| crystal | space group | method | ion-clamped dielectric constant | ionic contribution to the dielectric constant | optical index n | birefringence δ | reflectance in the transparent region below the gap | optical polarizability [Å³ per formula unit] | measured |
|---|---|---|---|---|---|---|---|---|---|
| monoclinic FeO | C2/c | r2SCAN+U and HSE06 | 4.90 | 10.5 | 2.21 | 0.060 | 0.143 | 2.78 | FeO (Fm-3m): electronic permittivity = 11.13 (298 K, IR reflectivity); FeO (wüstite, Fm-3m): refractive index = 2.32 (at 589 nm) |